First-principles data

At the r2SCAN meta-GGA level, Pd2MnSi in No. 63 shows a field gradient Vzz (Pd) of 3.89 ×10²¹ V/m², a field gradient's asymmetry (Pd) of 0.44, a quadrupole coupling size (Pd) of 62.1 MHz, a highest NQR line (Pd) of 18.0 MHz, a field gradient Vzz (Mn) of 2.49 ×10²¹ V/m² and a field gradient's asymmetry (Mn) of 0.18.

According to HSE06 hybrid DFT, Sr4CrNb3O12 in No. 229 has a computed band gap of 0.0 eV.

According to r2SCAN meta-GGA, Zr3PS3 in No. 214 has a gap slope with pressure of -11.4 meV/GPa, a computed gap slope with log volume of 0.97 eV, a computed least direct gap slope with log volume of 0.51 eV and a hydrostatic bulk modulus of 85.2 GPa.

According to r2SCAN+rVV10, C28H18Eu2N4O16S2 in No. 2 has an electrons per atom (filled shells, Eu 4f) of 6.2, a band centre from the Fermi level (filled shells, Eu 4f) of -1.27 eV, an electrons per atom (filled shells, C 2p) of 2.6, a band centre from the Fermi level (filled shells, C 2p) of -5.07 eV, an electrons per atom (filled shells, O 2p) of 4.8 and a band centre from the Fermi level (filled shells, O 2p) of -3.67 eV.

According to r2SCAN meta-GGA, NaSr3BiO6 in R-3c has a mean Bader charge (Na) of 0.86 e, a mean Bader charge (Sr) of 1.60 e, a mean Bader charge (Bi) of 2.48 e and a mean Bader charge (O) of -1.36 e.

According to r2SCAN+rVV10, BaRhGa in P4/nmm has a states at the Fermi level of 0.18 per eV per atom.

According to r2SCAN meta-GGA, La2Ni3RhAs4 in P-4m2 has a shear modulus of 56.1 GPa, a Young's modulus of 146 GPa, a Poisson ratio of 0.30, a density of 8.15 g/cm³, a hydrostatic bulk modulus of 125 GPa and a universal anisotropy index of 0.36.

According to r2SCAN+rVV10, CaAl2(CO3)2(OH)4·4H2O in No. 2 has an elastic constant (C44) of 15.0 GPa, an elastic constant (C55) of 37.0 GPa, an elastic constant (C66) of 10.9 GPa, an elastic constant (C14) of -1.6 GPa, an elastic constant (C15) of -4.3 GPa and an elastic constant (C16) of -1.0 GPa.

According to r2SCAN meta-GGA, SrSnO3 in Cmcm has a bulk modulus of 143 GPa.

According to r2SCAN meta-GGA, SrPdGa11 in No. 12 has a nearest neighbours (Ga–Ga) of 2.60 Å, a nearest neighbours (Pd–Ga) of 2.60 Å and a nearest neighbours (Sr–Ga) of 3.34 Å.

According to r2SCAN meta-GGA, Ba8RhPd3 in No. 21 has an electrons outside the atoms per formula unit of 0.25.

According to r2SCAN meta-GGA, Pt3AuAs8 in No. 148 has a states at the Fermi level per eV per atom of its element (Pt 5d) of 0.28, a states at the Fermi level per eV per atom of its element (Au 5d) of 0.31, a states at the Fermi level per eV per atom of its element (As 4s) of 0.078 and a states at the Fermi level per eV per atom of its element (As 4p) of 0.26.

According to r2SCAN meta-GGA, Ni8Ge2P in No. 71 has a volume of 11 Å³ per atom.

According to r2SCAN+rVV10, SrEuPBr in No. 160 has a net magnetic moment of 1.8 μB per atom.

According to r2SCAN meta-GGA, RhPdCu in No. 129 has a formation energy of 0.0 eV per atom.

According to r2SCAN meta-GGA, Y4Ni2InGe4 in No. 12 has a bulk modulus of 95 GPa.

According to r2SCAN meta-GGA, Sc4AuGeC in No. 63 has a mean Bader charge (Sc) of 1.61 e, a mean Bader charge (Au) of -2.16 e, a mean Bader charge (Ge) of -2.06 e and a mean Bader charge (C) of -2.21 e.

At the r2SCAN meta-GGA level, LaNiAl11 in C2/m (remark: metallic, and in good metals electrons carry most of the heat) shows a bulk over shear modulus of 2.16, a longitudinal sound speed of 6.22 km/s, a transverse sound speed of 3.33 km/s, a mean sound speed of 3.72 km/s, a Debye temperature of 431 K and a minimum lattice thermal conductivity of 1.1 W/(m K).

According to r2SCAN meta-GGA, CaGa2As2 in No. 10 has a band centre from the valence band top (filled shells, As 4p) of -3.05 eV.

According to r2SCAN meta-GGA, SrAg2Ga2 in No. 129 has a width of hyperbolic range of 0.00 eV and a mean interband ε2 from 800 to 2500 nm of 37.

At the r2SCAN meta-GGA level, TlLa(CO3)2 in No. 15 shows a mean Bader basin volume (Tl) of 29.3 Å³, a mean Bader basin volume (La) of 18.5 Å³, a mean Bader basin volume (C) of 3.2 Å³ and a mean Bader basin volume (O) of 15.9 Å³.

According to r2SCAN meta-GGA, SrPd2Sb in No. 166 has a mean Bader charge (Sr) of 1.44 e, a mean Bader charge (Pd) of -0.63 e and a mean Bader charge (Sb) of -0.18 e.

At the r2SCAN meta-GGA level, Sc6CuSb2 in No. 189 shows a log moment slope with log volume of 0.65 and a hydrostatic bulk modulus of 74.8 GPa.

At the r2SCAN meta-GGA level, Ca4RhAu3 in No. 166 shows a permittivity at 633 nm (ε1) of -13 and a permittivity at 633 nm (ε2) of 12.

At the r2SCAN+rVV10 level, Ba6Sb2PI3 in No. 12 shows a nearest neighbours (Ba–P) of 3.22 Å, a nearest neighbours (Ba–Sb) of 3.40 Å and a nearest neighbours (Ba–I) of 3.66 Å.

At the r2SCAN shifted to the HSE06 gap level, Sr3BCNCl2 in No. 62 shows a refractive index at long wavelengths of 2.01, an electronic permittivity of 4.02, a refractive index at 589 nm of 2.11, a birefringence at long wavelengths of 0.191, a birefringence at 589 nm of 0.273 and an onset of direct absorption at 1 per μm of 2.93 eV.

Measurements on V0.3333TiS2 (alloy) find a band gap of 0 eV (a metal, no gap). At the HSE06 hybrid DFT level, Ti3VS6 in No. 163 shows a computed band gap of 0.2 eV.

According to r2SCAN meta-GGA, La2Au4InAl3 in No. 115 has a nearest neighbours (Au–Al) of 2.51 Å, a nearest neighbours (Au–In) of 2.72 Å and a nearest neighbours (La–Au) of 3.40 Å.

According to r2SCAN meta-GGA, ScP3O9 in No. 9 has a distance to the next valence band of 0.00 eV.

At the r2SCAN+rVV10 level, Ba3InAs3 in No. 62 shows an energy above hull of 0.0 meV/atom, a cohesive energy of 3.88 eV/atom and a density of 5.36 g/cm³.

At the r2SCAN meta-GGA level, ScPd2Al4 in Pnma shows a mean Bader charge (Sc) of 1.50 e, a mean Bader charge (Pd) of -3.37 e and a mean Bader charge (Al) of 1.31 e.

According to r2SCAN meta-GGA, ZrCoGa in No. 189 (remark: metallic, and in good metals electrons carry most of the heat) has a bulk over shear modulus of 1.99, a longitudinal sound speed of 5.54 km/s, a transverse sound speed of 3.04 km/s, a mean sound speed of 3.39 km/s, a Debye temperature of 404 K and a minimum lattice thermal conductivity of 1.0 W/(m K).